Computed values

Q: What does PBEsol ΔSCF on r²SCAN+rVV10 geometries give for a C atom (bonded to 3 F and C; one of 2 alike) of intact adsorbed hexafluoroacetylacetone (enol) on bare β-Si3N4(0001) (coverage 0.67 per nm²) (remark: its lab check passed, but had no case like this; the surface is metastable, as it has a lower form; at best metastable, as a reacted form is lower)?
A: The core-level C 1s binding energy (from the vacuum level of the adsorbate-free surface, calibrated to one measured line) is 297.43 eV.

Task: estimate the rev-vdW-DF2 result for the reaction Co(tmeda)Cl2(g) + 3 SiH2I2(g) → CoSi2(s) + tmeda(g) + SiCl2(g) + 3 H2(g) + 3 I2(g) (tmeda: tetramethylethylenediamine) (remark: this method missed its lab check, putting depositions too far uphill).
Answer: electronic reaction energy 2.66 eV, reaction free energy with each gas at 1 bar (200 °C) 0.26 eV, reaction free energy with each gas at 1 bar (300 °C) -0.18 eV and reaction free energy with each gas at 1 bar (400 °C) -0.62 eV

Task: estimate the r²SCAN with semicore states result for a Ga atom (bonded to 4 O at 1.82 to 1.89 Å) (the higher in coupling of 2 such) in non-crystalline In–Ga–Zn oxide with [In]:[Ga]:[Zn] = 1:4:1 (pristine, quenched model 3) (remark: such values missed their lab check; a learned potential made the glass).
Answer: quadrupole coupling C_Q of ⁷¹Ga 23.4 MHz

Task: estimate the BEEF-vdW on rev-vdW-DF2 geometries result for an ordered monolayer of the amine C18H39N (R-NH2 → RNH2*, R = octadecyl) on uncovered β-Ga₂O₃ (010) surface (3-molecule cell, 4.37 molecules/nm²) (remark: not checked against measurements; the uncoated surface has a lower, rebuilt form; includes a rearrangement of the surface).
Answer: reaction energy per molecule (from the uncoated surface and the gas, negative if favourable) -2.38 eV

Q: What does r²SCAN+rVV10 give for the ligand transfer F* + SiCl4 → Cl* + SiFCl3, which hands Cl to a top In atom (originally bonded to 6 F) on InF3(01-12) (1.17 nm² cell) (remark: this method missed its lab check on barriers; a more strongly bound state lies off this path)?
A: The overall barrier (largest rise from any state to a later one, desorption included) is 0.34 eV.

Task: estimate the RPBE ΔSCF on r²SCAN+rVV10 geometries result for a surface W atom (bonded to O and 10 W, and to N of the adsorbate; 1.0 Å below the adsorbate-free surface's top heavy atom) beside the adsorbed product of the step SiMe3(NMe2) → SiMe3* + NMe2* on W(110)-(2×1) with 0.5 ML of O in threefold hollow sites (surface concentration Γ = 0.88 nm⁻²) (remark: its lab check passed, but had no case like this; the product may have lower forms).
Answer: core-level W 4f7/2 binding energy (from the Fermi level, calibrated to one measured line) 31.64 eV and core-level W 4f7/2 binding-energy shift (relative to the substrate's own line) 0.24 eV

Task: estimate the PBEsol on rescaled r²SCAN geometries result for a freestanding 1.17 nm (112) film of Al₃Hf (I4/mmm) (D022-type, 5 atomic planes).
Answer: density of states at the Fermi level 0.423 states/(eV atom)

Q: What does rev-vdW-DF2 with HSE06 band edges give for a Hf substitutional on Ge in ordered GeSe₀.₂₅S₀.₇₅ (P1̄) (ordered alloy phase, 2i site with 3 S in the first coordination shell, ⟨d⟩ = 2.44 Å, atoms exchanged with pure-element reservoirs) (remark: not checked against measurements)?
A: The formation energy with Fermi level in mid gap is -0.98 eV and the most stable charge with Fermi level in mid gap is 2 e.